- SiClF(a) → SiF(a) + Cl(a) on CoSi2(110)-Co/Si: harmonic transition-state theory on rev-vdW-DF2 (remark: this method missed its lab check on barriers) log10(kf/s⁻¹) at 200 °C 9.0, log10(kf/s⁻¹) at 300 °C 9.7, log10(kf/s⁻¹) at 400 °C 10.1, log10(k_rev/s⁻¹) at 300 °C, per site at unit coverages 6.4
- elementary step Si2H6* ⟶ SiH3SiH2* + H* on an Ir(211) surface precovered with hexafluoroacetylacetonate at 1.6 nm⁻², 1.82 nm² cell, hfac: hexafluoroacetylacetonate: harmonic transition-state theory on RPBE//rev-vdW-DF2 (remark: it may split as it lands; the reactant is unbound in this method, so this means little) log10(kf/s⁻¹) at 200 °C 1.4, log10(kf/s⁻¹) at 300 °C 3.0, log10(kf/s⁻¹) at 400 °C 4.2
- RuH2(PF3)4(ads) → RuH(PF3)4(ads) + H(ads) on Al-terminated RuAl(100), C2H5-precovered at 4.3 nm⁻², periodic surface cell of 1.61 square nanometres: harmonic transition-state theory on r2SCAN+rVV10//rev-vdW-DF2 (remark: the same calculation in rev-vdW-DF2 missed its lab check on clean surfaces' barriers; an adsorbed state may be short-lived; only a state on top of the layer, and a chemisorbed one may have been missed; the program warned about an electronic state; may be too fast, as any rise to the separated fragments isn't counted) log10(kf/s⁻¹) at 200 °C 0.5, log10(kf/s⁻¹) at 300 °C 2.6, log10(kf/s⁻¹) at 400 °C 4.1
- RhH(CO)4(ads) → RhH(CO)3(ads) + CO(ads) on H-covered Rh(111), initial H coverage 9.9 atoms nm⁻², periodic surface cell of 1.01 square nanometres: harmonic transition-state theory on r2SCAN+rVV10//rev-vdW-DF2 (remark: the same calculation in rev-vdW-DF2 missed its lab check on clean surfaces' barriers; an adsorbed state may be short-lived; it may split as it lands; the slab's lower magnetic state isn't used; may be too fast, as any rise to the separated fragments isn't counted) log10(kf/s⁻¹) at 200 °C 12.5, log10(kf/s⁻¹) at 300 °C 12.5, log10(kf/s⁻¹) at 400 °C 12.5
- bond-breaking step MoCl5* → MoCl4* + Cl* on aluminum-precovered molybdenum (110), 14.3 Al nm⁻², periodic surface cell of 1.12 square nanometres: harmonic transition-state theory on r2SCAN+rVV10//rev-vdW-DF2 (remark: the same calculation in rev-vdW-DF2 missed its lab check on clean surfaces' barriers; it may split as it lands; may be too fast, as any rise to the separated fragments isn't counted) log10(kf/s⁻¹) at 200 °C 12.1, log10(kf/s⁻¹) at 300 °C 12.2, log10(kf/s⁻¹) at 400 °C 12.3
- the reaction CH3OH* → CH2OH* + H* on Ru(0001) precovered with 2.0 CH2CHCHCH2 per nm², 1.02 nm² cell: harmonic transition-state theory on RPBE//rev-vdW-DF2 (remark: the reactant is unbound in this method, so this means little) log10(kf/s⁻¹) at 200 °C 4.2, log10(kf/s⁻¹) at 300 °C 5.6, log10(kf/s⁻¹) at 400 °C 6.6
- reaction H2* → 2 H* on Al/Cu-terminated η2-CuAl(001) (axes b < c < a): harmonic transition-state theory on RPBE//rev-vdW-DF2 log10(kf/s⁻¹) at 200 °C 4.7, log10(kf/s⁻¹) at 300 °C 5.7, log10(kf/s⁻¹) at 400 °C 6.3, log10(k_rev/s⁻¹) at 300 °C, per site at unit coverages 5.8, log10 of the probability of reaction per surface impingement from the gas at 300 °C -6.9
- the reaction Al(CH3)(Cp)* → Al(CH3)* + (Cp)* on Al-terminated NiAl(100): harmonic transition-state theory on r2SCAN+rVV10//rev-vdW-DF2 (remark: the same calculation in rev-vdW-DF2 missed its lab check on barriers; an adsorbate's ring lies on the surface, and has nearly left its metal; no saddle, as the path falls straight to the products) log10(kf/s⁻¹) at 200 °C 13.0, log10(kf/s⁻¹) at 300 °C 13.1, log10(kf/s⁻¹) at 400 °C 13.1